Relaxed structures from a DFT study of Ti(NMe2)4 adsorbed on hydroxylated bixbyite In2O3(111), with 3.4 bridging OH per nm²

They can include metastable forms and reference structures, such as a clean host or a free molecule. Learned potentials proposed many of the starting structures, and made any amorphous part.

A slab (C8H36In48N4O78Ti), relaxed in r2SCAN+rVV10 with the first 49 atoms held:
175
Lattice="14.3236 0 0 -7.1618 12.4046 0 0 0 35" pbc="T T F"
H 4.276 0.312 5.001
H 11.913 3.546 5
H 5.291 8.563 5
H 0.086 6.326 5.257
H -1.729 9.163 5.256
H 1.632 9.319 5.257
O 4.125 0.157 5.938
O 12.12 3.493 5.937
O 5.232 8.755 5.94
O -0.043 6.332 6.211
O 1.694 9.202 6.211
O -1.659 9.272 6.21
O 3.449 5.996 6.622
O -3.696 6.417 6.621
O 0.241 12.394 6.621
O 8.838 3.029 6.812
O 5.363 3.233 6.812
O 7.277 6.14 6.812
O 10.528 0.131 6.859
O 2.008 3.218 6.858
O 8.942 9.053 6.859
In -1.904 5.331 7.169
In 3.492 8.091 7.17
In -1.595 11.385 7.169
In 3.666 1.933 7.328
In 7.031 1.986 7.265
In 10.812 2.209 7.328
In 9.084 5.096 7.264
In 5.364 5.319 7.264
In 7 8.26 7.328
In -0.003 8.269 7.389
In 1.7 5.216 7.525
In -3.497 8.32 7.525
In 1.79 11.269 7.525
In 0.347 2.245 7.673
In -5.394 10.978 7.673
In 5.04 11.583 7.672
O 1.87 0.644 7.817
O 12.826 1.298 7.816
O 6.782 10.46 7.818
O -0.257 4.351 8.133
O 3.517 10.007 8.134
O -3.268 10.448 8.133
O 5.279 0.783 8.196
O 11.002 4.181 8.196
O 5.197 7.437 8.195
O -1.653 7.294 8.305
O 1.667 7.327 8.305
O -0.021 10.185 8.306
O 7.289 2.253 9.335
O 5.412 4.933 9.333
O 8.707 5.198 9.318
O 10.542 1.85 9.525
O 7.454 8.213 9.512
O 3.471 2.353 9.558
O 1.94 4.88 9.724
O -3.898 8.268 9.684
O 1.951 11.662 9.681
O -5.563 11.133 9.845
O 5.266 11.643 9.833
O 0.295 2.033 9.856
In 12.535 1.346 10.144
In 6.883 10.176 10.146
In 2.05 0.868 10.168
In 5.394 1.294 10.206
In 10.498 4.04 10.203
In 5.577 7.064 10.188
In -3.579 10.311 10.298
In 3.575 10.345 10.293
In 7.14 4.141 10.353
In 0.011 4.152 10.372
In 8.908 6.979 10.44
In 0.263 10.498 10.445
In 8.745 1.207 10.46
In 1.76 6.925 10.475
In -2.044 7.365 10.466
In 3.79 4.215 10.555
O 1.901 9.037 10.73
O -0.304 6.232 10.849
O -1.6 9.513 10.764
O -1.918 3.381 10.939
O 5.19 9.029 10.938
O -3.271 12.359 10.921
O 6.854 0.063 11.128
O 10.821 5.925 11.104
O 3.792 6.406 11.118
O 5.547 3.072 11.384
O 8.87 3.335 11.375
O 7.003 6.034 11.36
O 12.6 0.909 12.262
O 1.639 0.962 12.317
O 7.188 10.467 12.284
O 9.021 7.483 12.444
O 3.604 10.685 12.448
O 9.109 0.854 12.463
O -3.877 10.168 12.478
O 0.301 3.96 12.618
O 3.272 4.138 12.668
O 1.559 7.006 12.715
O -1.887 7.615 12.819
O 0.378 10.221 12.75
In 2.122 9.116 12.902
In -1.749 9.668 12.934
In -1.705 3.027 13.081
In -0.316 6.083 13.137
In 5.378 9.442 13.091
In -3.663 12.275 13.068
In 7.128 12.38 13.156
In 7.316 -0.001 13.318
In 3.615 6.166 13.266
In 10.639 6.327 13.293
In 10.816 0.17 13.443
In 8.968 2.95 13.448
In 7.319 6.297 13.43
In 5.262 3.169 13.457
In 8.75 9.287 13.461
In 1.89 2.82 13.568
O -2.081 5.004 13.696
O 3.806 8.235 13.81
O -1.772 11.565 13.789
O 3.759 1.746 13.911
O 7.059 2.117 13.909
O 8.963 5.041 13.902
O 5.532 5.248 13.87
O 6.912 8.301 14.036
O 10.884 2.241 14.056
O -0.12 1.842 14.331
O -5.516 11.384 14.385
O 5.449 11.433 14.378
O -4.175 8.103 14.723
O 1.918 11.857 14.687
H -0.028 8.72 14.946
H 1.584 8.001 15.138
H -0.337 1.784 15.266
O 2.719 5.983 15.276
H 5.532 11.295 15.327
H -5.446 11.478 15.34
N -0.034 6.652 15.453
H -1.902 7.651 15.505
C 0.567 7.995 15.521
H 4.102 4.267 15.587
H 3.029 6.853 15.563
H -4.431 7.891 15.625
H 1.859 12.098 15.616
H -1.446 4.028 15.728
N 2.149 3.425 15.877
H -1.987 5.935 15.873
H 4.067 2.532 16.03
C -1.388 6.826 16.013
C 3.6 3.508 16.184
H 2.146 1.339 16.268
Ti 1.247 5.291 16.451
H 0.59 8.372 16.552
H 0.629 2.173 16.71
C 1.71 2.264 16.67
C -1.368 3.79 16.791
H -1.385 2.69 16.908
H -1.344 7.07 17.082
H 3.743 3.778 17.24
H -2.293 4.147 17.268
N -0.194 4.373 17.4
H 4.035 5.958 17.454
H 2.052 2.358 17.709
N 2.002 6.192 17.947
H 3.607 7.552 18.097
C 3.404 6.473 18.176
H 0.108 6.721 18.693
C -0.134 3.982 18.794
H 1.336 7.995 18.817
H -0.174 2.887 18.901
C 1.164 6.912 18.885
H 3.707 6.16 19.185
H 0.784 4.331 19.264
H -0.992 4.383 19.355
H 1.381 6.614 19.921

A slab (C8H36In48N4O78Ti), relaxed in r2SCAN+rVV10 with the first 49 atoms held:
175
Lattice="14.3236 0 0 -7.1618 12.4046 0 0 0 35" pbc="T T F"
H 4.276 0.312 5.001
H 11.913 3.546 5
H 5.291 8.563 5
H 0.086 6.326 5.257
H -1.729 9.163 5.256
H 1.632 9.319 5.257
O 4.125 0.157 5.938
O 12.12 3.493 5.937
O 5.232 8.755 5.94
O -0.043 6.332 6.211
O 1.694 9.202 6.211
O -1.659 9.272 6.21
O 3.449 5.996 6.622
O -3.696 6.417 6.621
O 0.241 12.394 6.621
O 8.838 3.029 6.812
O 5.363 3.233 6.812
O 7.277 6.14 6.812
O 10.528 0.131 6.859
O 2.008 3.218 6.858
O 8.942 9.053 6.859
In -1.904 5.331 7.169
In 3.492 8.091 7.17
In -1.595 11.385 7.169
In 3.666 1.933 7.328
In 7.031 1.986 7.265
In 10.812 2.209 7.328
In 9.084 5.096 7.264
In 5.364 5.319 7.264
In 7 8.26 7.328
In -0.003 8.269 7.389
In 1.7 5.216 7.525
In -3.497 8.32 7.525
In 1.79 11.269 7.525
In 0.347 2.245 7.673
In -5.394 10.978 7.673
In 5.04 11.583 7.672
O 1.87 0.644 7.817
O 12.826 1.298 7.816
O 6.782 10.46 7.818
O -0.257 4.351 8.133
O 3.517 10.007 8.134
O -3.268 10.448 8.133
O 5.279 0.783 8.196
O 11.002 4.181 8.196
O 5.197 7.437 8.195
O -1.653 7.294 8.305
O 1.667 7.327 8.305
O -0.021 10.185 8.306
O 7.333 2.218 9.338
O 5.458 4.946 9.32
O 8.72 5.18 9.333
O 3.473 2.35 9.511
O 7.462 8.199 9.514
O 10.537 1.827 9.56
O 1.939 4.902 9.689
O -3.906 8.266 9.684
O 1.956 11.65 9.718
O 0.295 2.027 9.841
O -5.562 11.142 9.835
O 5.256 11.642 9.843
In 2.06 0.874 10.143
In 12.544 1.344 10.144
In 6.888 10.177 10.143
In 5.417 1.284 10.201
In 10.5 4.022 10.205
In 5.578 7.054 10.197
In 0.01 4.148 10.305
In -3.586 10.329 10.292
In 3.563 10.305 10.326
In 7.162 4.108 10.359
In 3.811 4.228 10.44
In -2.059 7.386 10.446
In 1.792 6.964 10.472
In 8.909 6.966 10.454
In 0.278 10.502 10.496
In 8.75 1.173 10.561
O -1.599 9.54 10.747
O -0.281 6.26 10.771
O -1.92 3.387 10.938
O 1.877 9.04 10.862
O 5.212 9.021 10.918
O -3.269 12.384 10.928
O 10.84 5.906 11.12
O 3.768 6.43 11.118
O 6.866 0.082 11.181
O 5.568 3.058 11.344
O 8.893 3.273 11.393
O 7.002 6.006 11.374
O 12.688 0.946 12.284
O 1.652 0.995 12.286
O 7.215 10.464 12.274
O 3.312 4.097 12.448
O -3.906 10.177 12.439
O 0.276 3.958 12.486
O 9.024 7.457 12.459
O 3.659 10.66 12.464
O 9.07 0.78 12.655
O -1.885 7.619 12.746
O 1.493 6.993 12.848
O 0.338 10.285 12.829
In -0.341 6.041 12.938
In -1.798 9.688 12.905
In -1.667 3.072 13.095
In 5.395 9.393 13.067
In -3.716 12.349 13.078
In 2.068 9.143 13.15
In -7.129 12.387 13.175
In 3.501 6.085 13.304
In 10.66 6.338 13.31
In 7.189 0.056 13.42
In 10.938 0.187 13.373
In 5.187 3.223 13.41
In 7.287 6.281 13.444
In 8.764 9.28 13.438
In 1.895 2.942 13.463
In 8.958 2.962 13.469
O 6.994 2.232 13.828
O -1.989 5.069 13.781
O 3.83 8.154 13.758
O -1.895 11.582 13.765
O 8.968 5.049 13.91
O 5.453 5.276 13.893
O 3.672 1.847 14.028
O 10.919 2.275 13.997
O 6.938 8.296 14.04
O 0.037 1.938 14.384
O -5.463 11.407 14.377
O 5.605 11.425 14.373
H -0.418 8.065 14.645
O 2.21 4.75 14.729
O -4.068 8.14 14.687
O 2.824 11.431 14.979
H 3.577 10.853 15.163
H -0.1 1.952 15.337
H 5.735 11.374 15.326
H -5.381 11.541 15.327
H -0.768 9.643 15.368
H 1.715 6.939 15.535
C -0.19 8.718 15.498
H 2.521 4.628 15.631
H -4.269 7.956 15.609
N 1.239 8.999 15.589
H 9.37 1.208 15.675
N 0.465 12.371 15.745
H 5.768 0.976 15.885
H 7.854 2.045 16.09
C 1.918 7.825 16.149
C 8.425 1.119 16.211
H 2.995 7.984 16.166
H -1.485 11.653 16.188
C 6.292 0.132 16.35
H -0.565 8.206 16.39
Ti 1.598 10.761 16.478
H 11.328 0.062 16.733
H 1.556 7.612 17.165
H 8.657 1.023 17.287
H 6.379 0.323 17.425
N 3.302 10.685 17.438
H 5.332 11.275 17.38
C 4.32 11.706 17.498
H -1.189 9.729 17.561
H 4.435 9.101 18.241
N 0.608 10.673 18.17
C -0.711 10.139 18.446
H 2.692 9.003 18.54
C 3.534 9.689 18.465
H 4.331 12.211 18.479
H -1.38 10.914 18.849
H -0.658 9.34 19.202
H 2.046 11.816 19.205
C 1.058 11.383 19.353
H 3.682 10.15 19.453
H 0.364 12.197 19.611
H 1.101 10.716 20.228

A slab (C8H36In48N4O78Ti), relaxed in r2SCAN+rVV10 with the first 49 atoms held:
175
Lattice="14.3236 0 0 -7.1618 12.4046 0 0 0 35" pbc="T T F"
H 4.276 0.312 5.001
H 11.913 3.546 5
H 5.291 8.563 5
H 0.086 6.326 5.257
H -1.729 9.163 5.256
H 1.632 9.319 5.257
O 4.125 0.157 5.938
O 12.12 3.493 5.937
O 5.232 8.755 5.94
O -0.043 6.332 6.211
O 1.694 9.202 6.211
O -1.659 9.272 6.21
O 3.449 5.996 6.622
O -3.696 6.417 6.621
O 0.241 12.394 6.621
O 8.838 3.029 6.812
O 5.363 3.233 6.812
O 7.277 6.14 6.812
O 10.528 0.131 6.859
O 2.008 3.218 6.858
O 8.942 9.053 6.859
In -1.904 5.331 7.169
In 3.492 8.091 7.17
In -1.595 11.385 7.169
In 3.666 1.933 7.328
In 7.031 1.986 7.265
In 10.812 2.209 7.328
In 9.084 5.096 7.264
In 5.364 5.319 7.264
In 7 8.26 7.328
In -0.003 8.269 7.389
In 1.7 5.216 7.525
In -3.497 8.32 7.525
In 1.79 11.269 7.525
In 0.347 2.245 7.673
In -5.394 10.978 7.673
In 5.04 11.583 7.672
O 1.87 0.644 7.817
O 12.826 1.298 7.816
O 6.782 10.46 7.818
O -0.257 4.351 8.133
O 3.517 10.007 8.134
O -3.268 10.448 8.133
O 5.279 0.783 8.196
O 11.002 4.181 8.196
O 5.197 7.437 8.195
O -1.653 7.294 8.305
O 1.667 7.327 8.305
O -0.021 10.185 8.306
O 7.342 2.209 9.34
O 5.476 4.941 9.311
O 8.726 5.181 9.336
O 3.469 2.347 9.504
O 7.466 8.2 9.517
O 10.539 1.825 9.558
O 1.932 4.895 9.684
O -3.904 8.269 9.687
O 1.956 11.648 9.725
O 0.29 2.024 9.842
O -5.562 11.142 9.837
O 5.251 11.641 9.847
In 2.056 0.875 10.143
In 6.887 10.181 10.139
In 5.417 1.285 10.196
In 12.54 1.34 10.154
In 10.505 4.026 10.204
In 5.588 7.053 10.192
In 0.004 4.146 10.305
In -3.584 10.33 10.296
In 3.558 10.31 10.342
In 7.169 4.103 10.358
In 3.814 4.227 10.418
In -2.059 7.389 10.448
In 1.791 6.956 10.469
In 8.912 6.967 10.459
In 0.277 10.499 10.5
In 8.762 1.17 10.569
O -0.296 6.255 10.764
O -1.6 9.541 10.76
O -1.924 3.383 10.943
O 1.869 9.044 10.866
O 5.211 9.028 10.902
O -3.269 12.387 10.93
O 10.843 5.91 11.127
O 3.78 6.411 11.079
O 6.869 0.08 11.178
O 5.561 3.061 11.323
O 8.905 3.266 11.39
O 7.01 6.004 11.374
O 12.671 0.94 12.296
O 1.641 0.994 12.286
O 7.206 10.47 12.282
O 3.309 4.082 12.428
O -3.904 10.182 12.446
O 0.27 3.955 12.486
O 9.031 7.46 12.463
O 3.649 10.648 12.508
O 9.079 0.763 12.677
O 1.516 6.951 12.767
O -1.87 7.625 12.773
In -0.34 6.044 12.937
In -1.794 9.694 12.922
O 0.323 10.287 12.869
In 5.412 9.382 13.046
In -1.671 3.066 13.099
In 2.058 9.087 13.148
In -3.731 12.354 13.076
In -7.141 12.394 13.185
In 3.52 6.064 13.266
In -3.657 6.342 13.318
In 7.164 0.084 13.394
In 10.93 0.162 13.445
In 5.176 3.221 13.388
In 7.292 6.279 13.446
In 8.768 9.281 13.447
In 1.888 2.951 13.462
In 8.977 2.963 13.465
O 3.881 8.107 13.664
O 6.993 2.254 13.752
O -1.989 5.066 13.78
O -1.908 11.6 13.776
O 8.976 5.048 13.911
O 5.463 5.263 13.885
O 3.66 1.853 14.029
O 10.922 2.264 14.019
O 6.949 8.296 14.049
O 0.04 1.944 14.392
O -5.472 11.41 14.381
O 5.579 11.459 14.398
O 2.207 4.785 14.71
O -4.067 8.144 14.693
H -0.464 8.325 14.962
H 3.364 10.593 14.983
H 0.708 6.991 15.15
O 2.788 11.355 15.117
H -0.101 1.961 15.344
H -5.392 11.545 15.331
N 1.52 8.917 15.435
H 5.646 11.432 15.358
C 0.401 7.977 15.531
H 2.507 4.673 15.617
H -4.25 7.972 15.621
N 7.533 0.168 15.765
H 9.483 1.075 15.762
H 8.094 2.199 15.792
H -1.63 10.364 15.769
H 2.791 7.286 15.927
H -1.734 12.371 15.947
H 6.024 1.614 16.014
C 8.481 1.238 16.15
H 3.545 8.846 16.114
C 2.601 8.319 16.24
C 6.233 0.586 16.323
Ti 1.25 10.823 16.397
H 0.079 7.827 16.567
H -1.91 8.934 16.783
C -1.597 9.987 16.795
H 8.549 1.326 17.24
H 4.175 10.487 17.215
H 2.332 8.301 17.307
H 6.251 0.548 17.42
N -0.282 10.146 17.384
H -2.355 10.546 17.365
N 2.326 11.182 17.937
H 4.22 12.11 17.927
C 3.766 11.109 18.009
H -0.592 8.489 18.654
C -0.266 9.539 18.699
H 4.09 10.678 18.967
H 0.717 12.064 18.965
H 9.421 0.523 19.126
H 0.733 9.565 19.131
C 1.796 11.932 19.058
H -0.959 10.052 19.383
H 1.995 11.418 20.009

A slab (C8H36In48N4O78Ti), relaxed in r2SCAN+rVV10 with the first 49 atoms held:
175
Lattice="14.3236 0 0 -7.1618 12.4046 0 0 0 35" pbc="T T F"
H 4.276 0.312 5.001
H 11.913 3.546 5
H 5.291 8.563 5
H 0.086 6.326 5.257
H -1.729 9.163 5.256
H 1.632 9.319 5.257
O 4.125 0.157 5.938
O 12.12 3.493 5.937
O 5.232 8.755 5.94
O -0.043 6.332 6.211
O 1.694 9.202 6.211
O -1.659 9.272 6.21
O 3.449 5.996 6.622
O -3.696 6.417 6.621
O 0.241 12.394 6.621
O 8.838 3.029 6.812
O 5.363 3.233 6.812
O 7.277 6.14 6.812
O 10.528 0.131 6.859
O 2.008 3.218 6.858
O 8.942 9.053 6.859
In -1.904 5.331 7.169
In 3.492 8.091 7.17
In -1.595 11.385 7.169
In 3.666 1.933 7.328
In 7.031 1.986 7.265
In 10.812 2.209 7.328
In 9.084 5.096 7.264
In 5.364 5.319 7.264
In 7 8.26 7.328
In -0.003 8.269 7.389
In 1.7 5.216 7.525
In -3.497 8.32 7.525
In 1.79 11.269 7.525
In 0.347 2.245 7.673
In -5.394 10.978 7.673
In 5.04 11.583 7.672
O 1.87 0.644 7.817
O 12.826 1.298 7.816
O 6.782 10.46 7.818
O -0.257 4.351 8.133
O 3.517 10.007 8.134
O -3.268 10.448 8.133
O 5.279 0.783 8.196
O 11.002 4.181 8.196
O 5.197 7.437 8.195
O -1.653 7.294 8.305
O 1.667 7.327 8.305
O -0.021 10.185 8.306
O 7.314 2.242 9.329
O 5.445 4.945 9.329
O 8.72 5.212 9.329
O 10.55 1.846 9.524
O 3.482 2.341 9.525
O 7.446 8.213 9.524
O 1.94 4.883 9.69
O -3.906 8.278 9.69
O 1.956 11.644 9.69
O 0.293 2.024 9.846
O -5.558 11.135 9.845
O 5.257 11.647 9.844
In 2.059 0.869 10.165
In 5.415 1.277 10.208
In 12.536 1.349 10.162
In 10.503 4.051 10.207
In 5.559 7.071 10.206
In 6.881 10.182 10.161
In 0.001 4.14 10.314
In -3.58 10.33 10.314
In 3.57 10.335 10.313
In 7.16 4.133 10.361
In 8.762 1.197 10.465
In 3.816 4.213 10.463
In 1.785 6.925 10.455
In 8.901 6.989 10.464
In -2.06 7.392 10.455
In 0.266 10.487 10.456
O -0.293 6.255 10.779
O 1.883 9.022 10.779
O -1.601 9.526 10.779
O -1.931 3.395 10.946
O 5.182 9.034 10.944
O -3.26 12.377 10.949
O 6.876 0.045 11.139
O 10.842 5.932 11.138
O 3.76 6.422 11.137
O 5.601 3.039 11.374
O 8.886 3.33 11.375
O 6.991 6.03 11.374
O 1.659 0.974 12.297
O 12.645 0.953 12.292
O 7.171 10.472 12.29
O 9.135 0.844 12.467
O 0.269 3.954 12.495
O 3.323 4.066 12.464
O 9.021 7.489 12.466
O -3.874 10.189 12.492
O 3.593 10.658 12.489
O 1.489 6.971 12.823
O -1.869 7.622 12.82
O 0.37 10.205 12.821
In -0.357 6.032 12.957
In 2.109 9.08 12.957
In -1.765 9.691 12.958
In -1.682 3.044 13.109
In 5.358 9.427 13.108
In -3.69 12.33 13.116
In 7.157 12.398 13.197
In 7.331 0.003 13.331
In 3.497 6.048 13.329
In 10.648 6.347 13.331
In 8.964 2.95 13.445
In 5.235 3.16 13.443
In 7.28 6.285 13.444
In 10.846 0.173 13.462
In 1.889 2.919 13.461
In 8.743 9.306 13.463
O -2.008 5.047 13.791
O 3.788 8.141 13.789
O -1.79 11.613 13.791
O 7.054 2.118 13.9
O 8.956 5.048 13.9
O 5.467 5.229 13.9
O 3.682 1.833 14.04
O 10.89 2.271 14.043
O 6.903 8.292 14.035
O 0.052 1.924 14.382
O -5.531 11.381 14.381
O 5.455 11.49 14.369
O 2.204 4.761 14.735
O -4.133 8.115 14.725
O 1.929 11.92 14.727
H -0.059 1.812 15.348
H 5.597 11.461 15.344
H -5.586 11.509 15.357
H 2.538 4.661 15.631
H -4.332 7.918 15.645
H 1.854 12.211 15.64
H -1.741 3.196 16.216
H 5.33 9.284 16.195
H 2.475 1.301 16.317
H 7.055 9.581 16.324
H -3.577 12.351 16.257
H 11.87 1.609 16.441
H 0.68 3.509 16.822
C 6.107 9.698 16.85
C 2.828 0.438 16.881
C 12.5 2.359 16.921
H 3.746 11.065 16.921
H -4.294 10.154 17.053
N 5.847 11.096 17.161
N -5.427 11.93 17.197
N -0.513 1.813 17.253
C 0.415 2.858 17.667
C 4.501 11.278 17.691
Ti 14.27 0.025 17.761
H 3.337 0.788 17.791
H 11.991 2.736 17.818
H 6.122 9.077 17.759
C -4.909 10.7 17.783
H 4.351 12.306 18.034
H 1.34 2.429 18.064
H -5.721 10.035 18.089
H -0.025 3.493 18.447
H 4.313 10.609 18.542
H -4.285 10.903 18.663
H 6.882 10.233 19.624
N 7.006 12.335 19.673
H -0.143 1.984 20.108
C 6.922 11.054 20.343
C -0.181 1.022 20.618
H 7.785 10.882 21.002
H 6.018 10.99 20.966
H 13.225 1.002 21.225
H 0.668 0.974 21.316

A slab (C8H36In48N4O78Ti), relaxed in r2SCAN+rVV10 with the first 49 atoms held:
175
Lattice="14.3236 0 0 -7.1618 12.4046 0 0 0 35" pbc="T T F"
H 4.276 0.312 5.001
H 11.913 3.546 5
H 5.291 8.563 5
H 0.086 6.326 5.257
H -1.729 9.163 5.256
H 1.632 9.319 5.257
O 4.125 0.157 5.938
O 12.12 3.493 5.937
O 5.232 8.755 5.94
O -0.043 6.332 6.211
O 1.694 9.202 6.211
O -1.659 9.272 6.21
O 3.449 5.996 6.622
O -3.696 6.417 6.621
O 0.241 12.394 6.621
O 8.838 3.029 6.812
O 5.363 3.233 6.812
O 7.277 6.14 6.812
O 10.528 0.131 6.859
O 2.008 3.218 6.858
O 8.942 9.053 6.859
In -1.904 5.331 7.169
In 3.492 8.091 7.17
In -1.595 11.385 7.169
In 3.666 1.933 7.328
In 7.031 1.986 7.265
In 10.812 2.209 7.328
In 9.084 5.096 7.264
In 5.364 5.319 7.264
In 7 8.26 7.328
In -0.003 8.269 7.389
In 1.7 5.216 7.525
In -3.497 8.32 7.525
In 1.79 11.269 7.525
In 0.347 2.245 7.673
In -5.394 10.978 7.673
In 5.04 11.583 7.672
O 1.87 0.644 7.817
O 12.826 1.298 7.816
O 6.782 10.46 7.818
O -0.257 4.351 8.133
O 3.517 10.007 8.134
O -3.268 10.448 8.133
O 5.279 0.783 8.196
O 11.002 4.181 8.196
O 5.197 7.437 8.195
O -1.653 7.294 8.305
O 1.667 7.327 8.305
O -0.021 10.185 8.306
O 7.327 2.222 9.343
O 5.449 4.94 9.329
O 8.722 5.187 9.34
O 10.542 1.835 9.55
O 3.474 2.349 9.529
O 7.451 8.204 9.523
O 1.944 4.89 9.683
O -3.903 8.274 9.694
O 1.953 11.652 9.705
O 0.303 2.034 9.837
O -5.55 11.139 9.832
O 5.265 11.648 9.842
In 12.551 1.355 10.146
In 2.045 0.868 10.178
In 5.388 1.307 10.188
In 10.493 4.034 10.208
In 5.565 7.086 10.217
In 6.895 10.179 10.174
In 0.005 4.152 10.3
In -3.581 10.334 10.313
In 3.579 10.334 10.316
In 7.158 4.116 10.366
In 0.266 10.478 10.434
In 8.777 1.179 10.544
In 3.814 4.229 10.463
In 1.78 6.931 10.45
In 8.901 6.977 10.467
In -2.064 7.387 10.459
O -0.291 6.264 10.771
O 1.854 9.031 10.769
O -1.592 9.536 10.787
O -1.924 3.416 10.908
O 5.198 9.051 10.972
O -3.269 12.39 10.957
O 6.853 0.048 11.086
O 10.833 5.917 11.137
O 3.758 6.433 11.125
O 5.601 3.034 11.393
O 8.882 3.261 11.396
O 6.99 6.015 11.377
O 1.614 0.962 12.319
O 12.693 1 12.257
O 7.275 10.449 12.268
O 0.278 3.973 12.469
O 3.317 4.084 12.463
O 9.02 7.459 12.473
O -3.876 10.174 12.473
O 3.53 10.675 12.453
O 9.067 0.738 12.657
O 1.488 7 12.805
O -1.866 7.617 12.795
In 2.107 9.099 12.934
O 0.358 10.254 12.916
In -0.341 6.043 12.955
In -1.788 9.675 12.965
In -1.669 3.079 13.063
In -3.748 12.334 13.113
In 7.121 0.068 13.197
In 5.379 9.512 13.166
In 7.125 12.355 13.25
In 3.497 6.079 13.324
In 10.65 6.33 13.332
In 11 0.163 13.459
In 1.876 2.932 13.46
In 8.949 2.947 13.476
In 5.19 3.191 13.458
In 7.27 6.298 13.452
In 8.75 9.283 13.455
O -1.992 5.066 13.788
O 3.792 8.164 13.761
O -1.862 11.612 13.784
O 7.01 2.12 13.918
O 10.899 2.315 13.939
O 8.939 5.038 13.908
O 5.455 5.248 13.905
O 3.657 1.84 14.036
O 6.913 8.297 14.06
O 5.517 11.419 14.277
O 0.036 1.976 14.391
O -5.449 11.389 14.406
O 2.171 4.8 14.69
O -4.084 8.121 14.692
H 9.185 0.319 15.238
H -0.103 2.004 15.344
O 2.761 12.104 15.313
H -5.397 11.5 15.361
H 2.345 4.768 15.634
H -4.222 7.975 15.633
H 0.711 11.004 15.773
H 4.889 11.086 15.827
H 12.004 2.648 16.023
H 3.011 9.604 16.098
H 4.564 8.777 16.229
H -0.52 12.234 16.167
H 12.486 1.038 16.563
C 0.191 11.506 16.592
H 9.88 3.561 16.687
C 3.913 9.518 16.704
N 4.572 10.833 16.793
C 12.019 1.978 16.893
H -0.42 10.748 17.106
H 6.495 10.028 17.15
N 10.673 1.735 17.359
Ti 3.044 12.316 17.367
N 1.127 12.133 17.503
C 9.922 2.941 17.596
C 5.789 10.733 17.607
H 12.656 2.414 17.68
H 3.646 9.173 17.704
H 6.267 11.711 17.686
H 8.902 2.7 17.897
H 6.833 0.999 18.35
H 10.381 3.553 18.388
H 5.538 10.393 18.611
C 7.581 0.253 18.656
H -0.12 11.861 19.192
N 3.398 11.921 19.245
H 2.161 10.227 19.252
H 8.274 0.724 19.352
H 11.789 1.159 19.656
C 2.882 10.738 19.894
C 11.425 0.251 20.136
H 3.675 10.019 20.161
H 5.136 12.061 20.456
H 2.368 10.996 20.834
H 10.894 0.541 21.057
